[r2SCAN+rVV10 on r2SCAN geometries] AlN [P63mc], cleavage on the (10-14) plane, wurtzite structure, cut between atomic planes 0.38 Å apart, with Al outermost on both sides (remark: not checked against measurements): peak traction (in rigid separation, estimated at r2SCAN's peak opening) = 53.8 GPa